First-principles data

Compound  Symmetry  System  Method  Remark  Result
beta-Y₂NCl₃  C2/m, #12  -  RS-DDH  -  theoretical widest DOS gap near the Fermi level EF 3.802 eV; theoretical energy gap between occupied and unoccupied states 3.802 eV
VRuGa  I4mm  -  PET-OMat-S (machine-learned potential)  -  K0 187 GPa
sulvanite-type copper vanadium selenide  -  Zn_Cu defect, 1 in every 12 substituted  SevenNet-0 (machine-learned potential)  -  energy of substitution -0.49 eV
Pb₃CuHf₅  P6₃/mcm, #193  Ta_Hf defect (8-fold site), doped with 10% tantalum  HSE06  -  D(E) averaged from about 0.4 eV below to about 0.4 eV above EF 0.567 states/eV per atom
Nb2AlC MAX phase  P63/mmc  Cr substituting for Al, 1 in 8  HSE12s  -  D(E) averaged from about 0.4 eV below to about 0.4 eV above EF 0.335 states/eV per atom; spin polarisation in the vicinity of the Fermi level 5.63 %; net μ_spin per cell 3.397 μ_B; maximum site-projected spin moment 4.048 μ_B
Nb2Cu  -  (101) film, about 8 Å thick, with Li for the outermost Cu  HSE06  -  D(E) averaged from about 0.2 eV below to about 0.2 eV above EF 0.675 states/eV per atom
InGa3N2Sb2  Cm  (010) surface, 3.8 Å film  r2SCAN+SOC  -  theoretical E_gap 2.10 eV
AlAgZr  Cmcm, #63  (110) surface plane, film thickness 9.1 Å  rev-vdW-DF2  -  work function 3.56 eV
Pb₃S₂Se  P2₁/m, #11  (010) surface plane, film thickness 6.0 Å  WC  -  theoretical E_gap 1.53 eV
ordered Ge₀.₇₅Si₀.₂₅C  Cm, #8  (010) surface plane, film thickness 16.3 Å  MACE-MPA-0 (machine-learned potential)  -  surface formation energy 0.56 J m-2
Pd₅TiSb  P4/mmm, #123  Pb_Sb defect, 1 in every 4 substituted  HSE06  -  D(E) averaged from about 0.4 eV below to about 0.4 eV above EF 0.347 states/eV per atom
InSc₆YN₈  C2/m, #12  In_Sc⁰ defect (site 1 of 3), 32 atoms per supercell, pure elements as reference  LDA  doubtful: it includes the strain energy of another functional's geometry  ΔEf 4.48 eV
Pt12HfIn7  P3m1  far pair  r2SCAN  doubtful: the reference from which the result counts may be unsound  defect–defect interaction energy (negative if attractive) -0.409 eV
MgZn2Cd3S2Se4  Cm  -  PET-OMAD-S (machine-learned potential)  -  GH 18.70 GPa; Young's modulus E in the Hill approximation 50.51 GPa; highest Γ-point phonon frequency of the simulation cell 329.7 cm-1; ΔE_mix vs. Cm MgZn₅S₂Se₄ and Cm MgCd₅S₂Se₄ 0.795 meV/atom; Voigt-Reuss-Hill Poisson ratio ν_VRH 0.350; isotropic aggregate VP 4.068 km/s
AlPt₆Ba₂P  R3̄m, #166  (112̄0) surface plane, film thickness 13.1 Å  HSE06  -  D(E) averaged from about 0.2 eV below to about 0.2 eV above EF 0.304 states/eV per atom
RhCr₂N  P6̄m2, #187  Va_Cr⁰ defect, 36 atoms per supercell, pure elements as reference  MACE-MPA-0 (machine-learned potential)  -  ΔEf 1.43 eV
Zr2NbCN2  P-3m1  (11-20) surface, 9.6 Å film  PBEsol  -  work function 3.07 eV
Ga₄AuPt₃Sr₂  C222, #21  -  PBEsol  -  D(E) averaged from about 0.4 eV below to about 0.4 eV above EF 0.484 states/eV per atom
AlMoNbTi  P4mm, #99  (110) surface plane, film thickness 4.6 Å  r2SCAN+D3(BJ)-ATM+SOC  -  work function 4.82 eV
ordered W₀.₅Mo₀.₅Al  P4mm, #99  W_Mo⁰ defect, 32 atoms per supercell, pure elements as reference  HSE06  doubtful: it includes the strain energy of another functional's geometry  ΔEf 0.30 eV
manganese gallium oxide  C2/m, #12  (010) surface plane, film thickness 4.5 Å  PBEsol  not the ground state  work function 4.01 eV
PtRu  P6̄m2, #187  (112̄0) surface plane, film thickness 6.9 Å  r2SCAN  -  surface formation energy 2.46 J m-2
Pd₃MgO₆  Cmmm, #65  Li_Mg defect, 1 in every 4 substituted  vdW-DF-C09  doubtful  net μ_spin per cell 0.001 μ_B; maximum site-projected spin moment 0.000 μ_B
RhV₇  I4/mmm, #139  Cr_V defect (next to 1 Rh and 13 V), 1 in every 28 substituted  r2SCAN+rVV10  -  D(E) averaged from about 0.4 eV below to about 0.4 eV above EF 0.911 states/eV per atom